Simulation summary

Task: estimate the r²SCAN+SOC result for tetragonal SrInBi2 (P4/mmm).
Answer: density of states within about 0.4 eV of the Fermi level 0.423 states/eV per atom

Q: What does BEEF-vdW give for a neutral cobalt monovacancy (VCo) (site 6 of 6) in monoclinic Co3Cu2 (Cm) (30-atom simulation cell)?
A: The density of states within about 0.4 eV of the Fermi level is 1.017 states/eV per atom, the spin polarisation near the Fermi level is -68.51 %, the net spin moment of the cell is 27.58 μB and the largest spin moment on one atom is 1.679 μB.

Task: estimate the HSE result for rhombohedral V7W6 (R-3m).
Answer: density of states within about 0.4 eV of the Fermi level 0.552 states/eV per atom

Task: estimate the DFT-LDA result for rhombohedral Zr4P3S (R-3m).
Answer: density of states within about 0.4 eV of the Fermi level 0.460 states/eV per atom

Task: estimate the r²SCAN+SOC result for a neutral Pt-on-Sn antisite (10-fold site) in PtNi2Sn4 (R-3m) (28-atom cell).
Answer: density of states within about 0.4 eV of the Fermi level 0.414 states/eV per atom

Task: estimate the r²SCAN result for a silicon atom occupying a gallium lattice site (SiGa) in Mo2GaC MAX phase (P63/mmc) (1-in-8 replacement).
Answer: density of states within about 0.4 eV of the Fermi level 0.538 states/eV per atom

Q: What does r²SCAN give for a neutral Rh vacancy (next to 8 Rh and 4 Ti) in TiRh5Zn2 (I4/mmm) (32-atom cell)?
A: The density of states within about 0.4 eV of the Fermi level is 0.714 states/eV per atom.

Q: What does HSE give for a selenium atom occupying a phosphorus lattice site (SeP) in monoclinic BaGaP2O8 (C2/m) (1-in-8 replacement) (remark: doubtful: the average over energy may be far from the value at the Fermi level itself, and can even change the other way)?
A: The density of states within about 0.4 eV of the Fermi level is 0.403 states/eV per atom.

Q: What does GGA-PBEsol give for Pd substituting for Nb in NbRh3 (Pm-3m) (25% Pd)?
A: The density of states within about 0.4 eV of the Fermi level is 0.972 states/eV per atom.

Task: estimate the BEEF-vdW result for a silver atom occupying a ruthenium lattice site (AgRu) (site 1 of 9) in trigonal Ru9Ir7 (P3m1) (doped with 11.1% silver).
Answer: density of states within about 0.4 eV of the Fermi level 0.978 states/eV per atom

Task: estimate the BEEF-vdW result for a barium atom occupying a lanthanum lattice site (BaLa) in tetragonal MgLa2Si2 (P4/mbm) (1-in-12 replacement).
Answer: density of states within about 0.4 eV of the Fermi level 0.467 states/eV per atom

Q: What does OFR2 give for tetragonal Ta2WAl (P4/mmm)?
A: The density of states within about 0.4 eV of the Fermi level is 0.570 states/eV per atom.

Task: estimate the GGA-PBEsol result for Co4W2SiGe3 (Amm2).
Answer: density of states within about 0.4 eV of the Fermi level 0.801 states/eV per atom and highest zone-centre vibration of the computed cell 500.2 cm⁻¹

Q: What does BEEF-vdW give for K substituting for Ba in BaTaSe3 (P63/mmc) (1 in 6)?
A: The density of states within about 0.4 eV of the Fermi level is 0.294 states/eV per atom.

Q: What does r²SCAN give for the neutral oxygen interstitial (O_i) in tetragonal SrAuP (I-4m2) (30-atom simulation cell)?
A: The density of states within about 0.4 eV of the Fermi level is 0.149 states/eV per atom.

Q: What does HSE give for monoclinic Ag2Sb2SeS5 (Cm)?
A: The density of states within about 0.4 eV of the Fermi level is 0.340 states/eV per atom.

Q: What does DFT-LDA give for a neutral tin-on-platinum antisite (SnPt) in cubic Ta6PtSn (Pm-3) (32-atom simulation cell)?
A: The density of states within about 0.4 eV of the Fermi level is 1.035 states/eV per atom.

Task: estimate the GGA-PBEsol result for orthorhombic Ca2IrPt3Si4 (C222).
Answer: density of states within about 0.4 eV of the Fermi level 0.351 states/eV per atom

Q: What does r²SCAN+D3(BJ)-ATM give for rhombohedral TiW (R3) (remark: doubtful: the average over energy may be far from the value at the Fermi level itself, and can even change the other way)?
A: The density of states within about 0.4 eV of the Fermi level is 0.944 states/eV per atom.

Q: What does AM05 give for Ni substituting for Pt in Pt3In2 (P63/mmc) (1 in 24)?
A: The density of states within about 0.4 eV of the Fermi level is 0.245 states/eV per atom.

Q: What does r²SCAN give for a neutral tantalum monovacancy (VTa) (next to 6 Ir, 5 Si, 2 Ta and 2 Zr) in monoclinic ZrTa3Ir4Si4 (Pm) (24-atom simulation cell)?
A: The density of states within about 0.4 eV of the Fermi level is 0.474 states/eV per atom.

Task: estimate the GGA-PBEsol result for trigonal Ni2AuIn2 (P3m1).
Answer: density of states within about 0.4 eV of the Fermi level 0.566 states/eV per atom

Q: What does r²SCAN give for a carbon atom occupying a nitrogen lattice site (CN) (next to 2 Nb and 4 Zr) in tetragonal Zr2TiNb2N5 (I4mm) (1-in-25 replacement)?
A: The density of states within about 0.4 eV of the Fermi level is 0.392 states/eV per atom.

Q: What does HSE give for a neutral lanthanum monovacancy (VLa) in tetragonal La2RuNi3Si4 (P-4m2) (30-atom simulation cell)?
A: The density of states within about 0.4 eV of the Fermi level is 0.323 states/eV per atom.

Q: What does HSE give for a neutral niobium monovacancy (VNb) in cubic TiNbZn4 (F-43m) (24-atom simulation cell)?
A: The density of states within about 0.4 eV of the Fermi level is 0.527 states/eV per atom.

Task: estimate the GGA-PBEsol result for orthorhombic ordered V2Al0.5Ga0.5 (Cmmm).
Answer: density of states within about 0.4 eV of the Fermi level 0.965 states/eV per atom and energy of mixing from V2Ga and V2Al in the I4/mmm structure 5.627 meV/atom

Q: What does r²SCAN+D3(BJ) give for a neutral tellurium monovacancy (VTe) (site 3 of 3) in monoclinic Hf3S2SeTe3 (Cm) (27-atom simulation cell)?
A: The density of states within about 0.4 eV of the Fermi level is 0.357 states/eV per atom.

Q: What does GGA-PBEsol give for C40 TaSi2 (P6422)?
A: The density of states within about 0.4 eV of the Fermi level is 0.309 states/eV per atom.

Q: What does r²SCAN give for a neutral Sc vacancy (next to 4 Au, 4 Rh and 6 Sc) in Sc3RhAu2 (P4/mmm) (24-atom cell)?
A: The density of states within about 0.4 eV of the Fermi level is 0.676 states/eV per atom.

Q: What does r²SCAN give for an antimony atom occupying a selenium lattice site (SbSe) (next to 1 Mo and 2 Ti) in a sheet of Ti2ZrMoSe8 (1-in-16 replacement)?
A: The density of states within about 0.4 eV of the Fermi level is 0.260 states/eV per atom, the spin polarisation near the Fermi level is 28.10 %, the net spin moment of the cell is 3.168 μB and the largest spin moment on one atom is 1.793 μB.

Task: estimate the HSE result for orthorhombic Sn3Ge2Si (Pmm2).
Answer: density of states within about 0.4 eV of the Fermi level 0.052 states/eV per atom

Task: estimate the optB88-vdW result for a copper atom occupying a gold lattice site (CuAu) in hexagonal Ti3Co2Au3 (P-62m) (1-in-9 replacement).
Answer: density of states within about 0.4 eV of the Fermi level 0.727 states/eV per atom